| Compound | Case | Functional | H-bond count with outer waters (solute as donor) | Total number of HBs accepted from the outer solvating waters |
|---|---|---|---|---|
| [Ba(NH3)(OH)(H2O)5]+ in water | capped octahedral, singlet | B3LYP-D4/C-PCM with 12 explicit outer waters | 10 | 4 |